DFT results

1. HfY₂N₃ in #164: HSE06 (remark: without LO-TO splitting) highest-frequency Γ mode without LO–TO splitting 523 cm⁻¹
2. AgLaBaS₂Se in #63: PET-MAD-S 1.6 (machine-learned potential) (remark: without LO-TO splitting) highest-frequency Γ mode without LO–TO splitting 248 cm⁻¹
3. Sr2MgAlIn2 in Cm, +2.25% uniaxial strain along [010]: HSE06 (remark: without LO-TO splitting) highest-frequency Γ mode without LO–TO splitting 230 cm⁻¹
4. ordered Si₀.₅Ge₀.₁₂₅Sn₀.₃₇₅ in #3: GFN1-xTB (tight binding) (remark: without LO-TO splitting) highest-frequency Γ mode without LO–TO splitting 453 cm⁻¹
5. AlCa₂NO₂ in #36: r2SCAN (remark: without LO-TO splitting) highest-frequency Γ mode without LO–TO splitting 821 cm⁻¹
6. FeCoNi2 in P4/mmm, -2% biaxial strain in the (001) plane: MACE-MPA-0 (machine-learned potential) (remark: without LO-TO splitting) highest-frequency Γ mode without LO–TO splitting 284 cm⁻¹
7. Ti2PtPdGa2 in P-6m2, at 4 GPa: PBEsol (remark: without LO-TO splitting) highest-frequency Γ mode without LO–TO splitting 309 cm⁻¹
8. As₄Se₅ in #11: HSE06+D3(BJ) (remark: without LO-TO splitting) highest-frequency Γ mode without LO–TO splitting 270 cm⁻¹
9. B2AsSb in R3m: PET-OMAD-S (machine-learned potential) (remark: without LO-TO splitting) highest-frequency Γ mode without LO–TO splitting 670 cm⁻¹
10. Sn3Mg3Se5Te in P3m1: r2SCAN (remark: without LO-TO splitting) highest-frequency Γ mode without LO–TO splitting 294 cm⁻¹
11. Pt3Ag2Cu in P-3m1, -2% uniaxial strain along [11-20]: r2SCAN (remark: without LO-TO splitting) highest-frequency Γ mode without LO–TO splitting 236 cm⁻¹
12. Zn₂CdBe₃Te₆ in #156: PET-OMat-S (machine-learned potential) (remark: without LO-TO splitting) highest-frequency Γ mode without LO–TO splitting 472 cm⁻¹
13. Sn₃InAu₄ in #25: HSE06 (remark: without LO-TO splitting) highest-frequency Γ mode without LO–TO splitting 172 cm⁻¹
14. Zn4SSe2Te in P-4m2: PET-OMat-S (machine-learned potential) (remark: without LO-TO splitting) highest-frequency Γ mode without LO–TO splitting 271 cm⁻¹
15. TaBa₂O₄ in #139, 4 GPa: r2SCAN (remark: without LO-TO splitting) highest-frequency Γ mode without LO–TO splitting 578 cm⁻¹
16. stibnite Sb2S3 in Pnma, -1% uniaxial strain along [001]: r2SCAN+D3(BJ) (remark: without LO-TO splitting) highest-frequency Γ mode without LO–TO splitting 344 cm⁻¹